Calculated properties

an optimally tuned hybrid (PBE-based) predicts that strontium trisulfide (space group Aea2, No. 41) has a tuned short-range Hartree–Fock exchange fraction of 36.6 % and a spread of the WF selected for tuning of 3.64 Å².
an optimally tuned hybrid (PBE-based) gives Bi2ClF5 (space group Immm, No. 71) a tuned short-range Hartree–Fock exchange fraction of 38.6 % and a spread of the WF selected for tuning of 1.36 Å².
an optimally tuned hybrid (PBE-based) predicts that the magnesium mercury zinc sulfide MgHgZn2S4 (space group I-42m, No. 121) has a tuned short-range Hartree–Fock exchange fraction of 29.5 % and a spread of the WF selected for tuning of 3.45 Å².
an optimally tuned hybrid (PBE-based) predicts that Sr2Sc2O5 (space group C2/m) has a tuned short-range Hartree–Fock exchange fraction of 26.5 % and a spread of the WF selected for tuning of 1.28 Å².
an optimally tuned hybrid (PBE-based) gives 1T-zirconium diselenide a tuned short-range Hartree–Fock exchange fraction of 27.3 % and a spread of the WF selected for tuning of 2.77 Å².
an optimally tuned hybrid (PBE-based) gives alpha-germanium selenide a tuned short-range Hartree–Fock exchange fraction of 24.1 % and a spread of the WF selected for tuning of 2.92 Å².
an optimally tuned hybrid (PBE-based) gives the indium niobium oxide InNb3O9 (space group P2_1, No. 4) a tuned short-range Hartree–Fock exchange fraction of 20.7 % and a spread of the WF selected for tuning of 1.17 Å².
an optimally tuned hybrid (PBE-based) gives trigonal yttrium oxyfluoride a tuned short-range Hartree–Fock exchange fraction of 27.3 % and a spread of the WF selected for tuning of 2.30 Å².
an optimally tuned hybrid (PBE-based) predicts that yttrium sesquichloride (space group C2/m, No. 12) has a tuned short-range Hartree–Fock exchange fraction of 6.4 % and a spread of the WF selected for tuning of 5.10 Å².
an optimally tuned hybrid (PBE-based) gives Pb2ZrTiO6 (space group P4mm) a tuned short-range Hartree–Fock exchange fraction of 20.1 % and a spread of the WF selected for tuning of 2.02 Å².
an optimally tuned hybrid (PBE-based) predicts that the strontium bismuth oxide SrBi2O6 (space group P-31m, No. 162) has a tuned short-range Hartree–Fock exchange fraction of 19.9 % and a spread of the WF selected for tuning of 3.09 Å².
an optimally tuned hybrid (PBE-based) predicts that Rb2LiNbS4 (space group Fddd) has a tuned short-range Hartree–Fock exchange fraction of 30.1 % and a spread of the WF selected for tuning of 2.19 Å².
an optimally tuned hybrid (PBE-based) predicts that Sr2SiS4 (space group P2_1/m, No. 11) has a tuned short-range Hartree–Fock exchange fraction of 35.2 % and a spread of the WF selected for tuning of 2.04 Å².
an optimally tuned hybrid (PBE-based) gives the barium strontium zinc phosphide Ba2SrZn2P4 (space group C2/m, No. 12) a tuned short-range Hartree–Fock exchange fraction of 20.0 % and a spread of the WF selected for tuning of 3.79 Å².
an optimally tuned hybrid (PBE-based) predicts that Cu2MgSiS4 (space group Pmn2_1, No. 31) has a tuned short-range Hartree–Fock exchange fraction of 25.7 % and a spread of the WF selected for tuning of 3.41 Å².
an optimally tuned hybrid (PBE-based) gives K2GeSe3 (space group P-1) a tuned short-range Hartree–Fock exchange fraction of 37.8 % and a spread of the WF selected for tuning of 2.28 Å².